{"compound": "wurtzite-structured Al0.75Y0.25N(0001) thin film with hafnium (0001) top and bottom electrodes shorted together", "system": "8 cation planes thick, ordered alloy with zigzag chains of the minority cation, hcp Hf strained to the film, single domain, planes numbered from the interface P points away from", "method": "r2SCAN+rVV10", "remark": "not checked against measurements; the electrode is strained by up to 5.0%; an interface reacted", "layer-projected DOS at the Fermi energy, cation layer 1 [per eV per cation]": 0.17, "layer-projected DOS at the Fermi energy, cation layer 2 [per eV per cation]": 0.042, "layer-projected DOS at the Fermi energy, cation layer 3 [per eV per cation]": 0.0037, "layer-projected DOS at the Fermi energy, cation layer 4 [per eV per cation]": 0.00063, "layer-projected DOS at the Fermi energy, cation layer 5 [per eV per cation]": 0.00023, "layer-projected DOS at the Fermi energy, cation layer 6 [per eV per cation]": 0.0019}
{"compound": "metal-ferroelectric-metal stack of (111)-oriented Pca2_1 Hf0.5Zr0.5O2 and Ir(111) electrodes at zero bias", "system": "6 cation planes thick, ordered alloy, fcc Ir strained to fit the film, abrupt single-domain model, polarization counted from cubic fluorite, with 1 O removed for each outermost cation at its top interface, polarized away from the top interface, planes counted from the interface that the polarization points away from", "method": "r2SCAN+rVV10", "remark": "not checked against measurements", "layer-projected DOS at the Fermi energy, cation layer 1 [per eV per cation]": 0.16, "layer-projected DOS at the Fermi energy, cation layer 2 [per eV per cation]": 0.0061, "layer-projected DOS at the Fermi energy, cation layer 3 [per eV per cation]": 0.00029, "layer-projected DOS at the Fermi energy, cation layer 4 [per eV per cation]": 0.00025, "layer-projected DOS at the Fermi energy, cation layer 5 [per eV per cation]": 0.0044, "layer-projected DOS at the Fermi energy, cation layer 6 [per eV per cation]": 0.076}
{"compound": "MFM capacitor at V = 0 (film: Pca21 HfO2 (111), both electrodes: Ru (0001))", "system": "6 cation planes thick, hcp Ru strained to fit the film, abrupt single-domain model, polarization counted from cubic fluorite, with 1/2 O removed and 1/2 F added for each outermost cation at its top interface, polarized away from the top interface, planes counted from the interface that the polarization points away from", "method": "r2SCAN+rVV10", "remark": "not checked against measurements", "layer-projected DOS at the Fermi energy, cation layer 1 [per eV per cation]": 0.11, "layer-projected DOS at the Fermi energy, cation layer 2 [per eV per cation]": 0.0053, "layer-projected DOS at the Fermi energy, cation layer 3 [per eV per cation]": 0.00030, "layer-projected DOS at the Fermi energy, cation layer 4 [per eV per cation]": 0.00036, "layer-projected DOS at the Fermi energy, cation layer 5 [per eV per cation]": 0.0065, "layer-projected DOS at the Fermi energy, cation layer 6 [per eV per cation]": 0.14}
{"compound": "wurtzite-type Ga0.67Sc0.33N(0001) capacitor with Al-terminated RuAl(001) electrodes at zero bias", "system": "8 cation monolayers (ML), ordered zigzag-chain arrangement of the rarer cation, CsCl-type RuAl lattice-matched to the film by strain, ideal abrupt interfaces, one domain, counting starts at the interface at the tail of P", "method": "r2SCAN+rVV10", "remark": "not checked against measurements", "layer-projected DOS at the Fermi energy, cation layer 1 [per eV per cation]": 0.020, "layer-projected DOS at the Fermi energy, cation layer 2 [per eV per cation]": 0.0022, "layer-projected DOS at the Fermi energy, cation layer 3 [per eV per cation]": 0.00029, "layer-projected DOS at the Fermi energy, cation layer 4 [per eV per cation]": 0.00011, "layer-projected DOS at the Fermi energy, cation layer 5 [per eV per cation]": 0.00052, "layer-projected DOS at the Fermi energy, cation layer 6 [per eV per cation]": 0.0026}
{"compound": "shorted capacitor of tetragonal (P42/nmc) Hf0.5Zr0.5O2 (100) between O-ended RuO2(100) electrodes", "system": "8 cation planes thick, ordered alloy, clamped to the polar phase's lattice, pseudocubic indices, fourfold axis in the plane along the polar phase's long axis, rutile RuO2 strained to fit the film, abrupt single-domain model, planes counted from an interface, mean of both sides", "method": "r2SCAN+rVV10", "remark": "not checked against measurements; an electrode reconstructed", "layer-projected DOS at the Fermi energy, cation layer 1 [per eV per cation]": 0.045, "layer-projected DOS at the Fermi energy, cation layer 2 [per eV per cation]": 0.0023, "layer-projected DOS at the Fermi energy, cation layer 3 [per eV per cation]": 0.000215, "layer-projected DOS at the Fermi energy, cation layer 4 [per eV per cation]": 2.55e-05}
{"compound": "a shorted capacitor of tetragonal (P4mm) PbTiO3 (001) between Ru-ended RuAl(001) electrodes", "system": "16 cation planes thick, ending in TiO2 below and PbO above, CsCl-type RuAl strained to fit the film, abrupt single-domain model, polarized away from the top interface, planes counted from the interface that the polarization points away from", "method": "r2SCAN+rVV10", "remark": "not checked against measurements; the electrode is strained by up to 8.0%", "layer-projected DOS at the Fermi energy, cation layer 1 [per eV per cation]": 0.095, "layer-projected DOS at the Fermi energy, cation layer 2 [per eV per cation]": 0.041, "layer-projected DOS at the Fermi energy, cation layer 3 [per eV per cation]": 0.0068, "layer-projected DOS at the Fermi energy, cation layer 4 [per eV per cation]": 0.0021, "layer-projected DOS at the Fermi energy, cation layer 5 [per eV per cation]": 0.00026, "layer-projected DOS at the Fermi energy, cation layer 6 [per eV per cation]": 0.00092}
{"compound": "MFM capacitor at V = 0 (film: Pca21 Hf0.5Zr0.5O2 (001), both electrodes: Ta (110))", "system": "8 cation planes thick, ordered alloy, bcc Ta strained to fit the film, abrupt single-domain model, polarization counted from cubic fluorite, polarized from bottom to top, with one O moved from the film's outermost layer into the electrode at the bottom interface, one per 79 Å², neutral cell, planes counted from the interface that the polarization points away from", "method": "r2SCAN+rVV10", "remark": "not checked against measurements", "layer-projected DOS at the Fermi energy, cation layer 1 [per eV per cation]": 0.16, "layer-projected DOS at the Fermi energy, cation layer 2 [per eV per cation]": 0.0098, "layer-projected DOS at the Fermi energy, cation layer 3 [per eV per cation]": 0.00072, "layer-projected DOS at the Fermi energy, cation layer 4 [per eV per cation]": 6.8e-05, "layer-projected DOS at the Fermi energy, cation layer 5 [per eV per cation]": 8.8e-05, "layer-projected DOS at the Fermi energy, cation layer 6 [per eV per cation]": 0.0011}
{"compound": "Ag(001)/PbTiO3(001)/SrRuO3(001) capacitor, listed top to bottom, with SrO-ended SrRuO3 and tetragonal P4mm PbTiO3, in short circuit", "system": "17 cation planes thick, ending in TiO2, cubic perovskite SrRuO3 and fcc Ag strained to fit the film, abrupt single-domain model, polarized away from the top interface, reached by spontaneous reversal from the opposite polarity, planes counted from the interface that the polarization points away from", "method": "r2SCAN+rVV10", "remark": "not checked against measurements; the top electrode is strained by up to 5.0%", "layer-projected DOS at the Fermi energy, cation layer 1 [per eV per cation]": 0.017, "layer-projected DOS at the Fermi energy, cation layer 2 [per eV per cation]": 0.0038, "layer-projected DOS at the Fermi energy, cation layer 3 [per eV per cation]": 0.0019, "layer-projected DOS at the Fermi energy, cation layer 4 [per eV per cation]": 0.00012, "layer-projected DOS at the Fermi energy, cation layer 5 [per eV per cation]": 6.2e-05, "layer-projected DOS at the Fermi energy, cation layer 6 [per eV per cation]": 5.9e-06}